Calculated properties

| Crystal | Symmetry | Case | Theory | Result |
|---|---|---|---|---|
| Ni₃AgSn₂Sb | Cm | (010) facet, 8.2 Å thin film | DFT-LDA | density of states within about 0.2 eV of the Fermi level 0.679 states/eV per atom |
| Y₃PSe₂ | P3̄m1 | (112̄0) facet, 8.0 Å thin film | HSE06 hybrid DFT | density of states within about 0.2 eV of the Fermi level 0.472 states/eV per atom |
| Pt4AgCu5 | P4/mmm | (101) surface, 10.8 Å film | r2SCAN meta-GGA | density of states within about 0.2 eV of the Fermi level 0.649 states/eV per atom |
| BaPdCuSi | R3m | - | GGA-PBEsol | density of states within about 0.2 eV of the Fermi level 0.432 states/eV per atom; mean Fermi velocity 6.140 10⁵ m/s |
| ScPd₇Ga₂ | I4/mmm | (100) facet, 8.0 Å thin film | HSE06 hybrid DFT | density of states within about 0.2 eV of the Fermi level 0.256 states/eV per atom |
| LaRhIn₂ | Cmcm | (001) facet, 11.9 Å thin film | r²SCAN+SOC | density of states within about 0.2 eV of the Fermi level 0.625 states/eV per atom |
| Sc₃NiZn₂ | Cmmm | (010) facet, 6.9 Å thin film | MS-PBEl | density of states within about 0.2 eV of the Fermi level 1.114 states/eV per atom |
| HfCoAl₂ | Cmcm | (001) facet, 16.5 Å thin film | HISS | density of states within about 0.2 eV of the Fermi level 0.240 states/eV per atom |